Formula, Space group, Case, Theory, Remark, Result
rhombohedral ZnInGaO4 (indium gallium zinc oxide), R3m, "In-site Si (Si_In), orientationally averaged, ordered configuration, +1 charge state, without scattering by free carriers", r2SCAN + T-matrix and Boltzmann transport, "this method missed its lab check on dopants that give free carriers; the defect's scattering is probably a little low; the real, disordered material conducts heat much less well", phononic thermal conductivity at room temperature with 1 × 10¹⁷ defects per cubic centimeter 24.8 W/(m K); phonon heat conductivity for 1 × 10¹⁸ defects per cubic centimetre at room temperature 24.7 W/(m K); lattice thermal conductivity at room temperature for a defect concentration of 1 × 10¹⁹ cm⁻³ 24.4 W/(m K); κL at room temperature with 1 × 10²⁰ defects/cm³ 21.8 W/(m K); lattice thermal conductivity (LTC) with 1 × 10^21 defects/cm^3 at room temperature 13.9 W/(m K)
amorphous SiOₓ with x = 1.75 (modelled as Si40O70), -, "reaction Si-Si + HF → Si-F + H-Si of one molecule with one Si-Si bond, at one 2.32 Å bond picked as typical, with the attacked Si bonded to 3 O and 1 Si, and the leaving Si to 3 O and 1 Si at angles of 104°, 114° and 115° to the bond, with the molecule beside it, before it reacts", r2SCAN+rVV10, the glass is a bond-switching model, d(Si_attacked–Si_leaving) 2.32 Å; Si···F separation of the attacked centre and the guest molecule's F 3.57 Å; F(molecule)–H(transferred) distance 0.95 Å; d(Si_leaving–H_transferred) 4.67 Å
"breaking of the Si-O bond in a cluster model of SiO2, Si(OH)2F-OSi(OH)3, on reaction with OH⁻ in the aqueous phase", -, "plus 2 explicit H2O, etchant conc. 1 M, proceeding associatively", DLPNO-CCSD(T)/CBS//B3LYP-D4 plus ωB97M-V/SMD solvation, this method missed its lab check, "Gibbs free energy barrier at 25 °C (largest rise from the reactants or any preceding minimum) 42.7 kJ mol⁻¹; log10 k (Eyring, per bond, k in s⁻¹, 25 °C, 1 M etchant) 5.3"
amorphous SiO2 with 4.1 OH per 100 Å² of surface, -, "reaction [C2HN3]H* + RuO4 → [C2HN3]ORuO2(OH)* at a full inhibitor layer of 1,2,4-triazole (bound by triazole + OH* → C2H2N3* + H2O; 3.4 per nm²), less one molecule per cell,, 1.45 nm² supercell, gas pressure 10 Pa", transition-state theory on HSE06-D3(BJ)//r2SCAN+rVV10, "not checked against measurements; from a constrained structure, not a true saddle; one patch of a glass that a learned potential made; the slab has a lower form; with estimated vibrations", "log₁₀ of the net reaction rate per surface site (s⁻¹) at 150 °C, side reactions ignored -3.5; log₁₀ of the net reaction rate per surface site (s⁻¹) at 250 °C, side reactions ignored -2.9; log₁₀ of the net reaction rate per surface site (s⁻¹) at 350 °C, side reactions ignored -2.4"
surface reaction CH3C(O)CHCCHCH* + O* ⟶ CH3C(O)CHCCHC* + OH* on the Ir(111) slab, -, -, harmonic transition-state theory on r2SCAN+rVV10//rev-vdW-DF2, the same calculation in rev-vdW-DF2 missed its lab check on barriers, "common logarithm of the rate constant of the forward reaction in s⁻¹ per site, at 200 °C and unit coverages 0.0; common logarithm of the rate constant of the forward reaction in s⁻¹ per site, at 300 °C and unit coverages 2.3; common logarithm of the rate constant of the forward reaction in s⁻¹ per site, at 400 °C and unit coverages 3.9; log10 of the reverse rate constant in s⁻¹ at 300 °C, per site at unit coverages 4.7"
2H-tungsten disulfide, -, W-site K (K_W), r2SCAN+rVV10, a lower state may be missing; the spin is unsure, "number of singly occupied orbitals in the -2 charge state 1; local magnetic moment on the K atom in charge state -2, within its PAW sphere 0.03 μB"
hydroxylated alpha-Al2O3 (0001) surface with 15.3 bridging OH groups per square nanometre, -, "reaction O-H* + O-Hf(NEtMe)3* → (O)2Hf(NEtMe)2* + HNEtMe (later ligand exchange; following O-H* + Hf(NEtMe)4 → O-Hf(NEtMe)3* + HNEtMe; the grafted Hf is bonded to one O and two OH of the surface), surface supercell of 1.37 nm²", r2SCAN+rVV10, this method missed its lab check on barriers, E_act 0.01 eV; activation energy of the reverse reaction starting from the adsorbed products 0.26 eV; overall energy barrier including desorption (largest rise from any state to a later one) 1.02 eV
gaseous Nb(NtBu)F⁻, -, "quartet, anion of: (tert-butylimido)fluoroniobium", ωB97X-D3(BJ), a ground state's spin is unsure, zero point energy (ZPE) 3.453 eV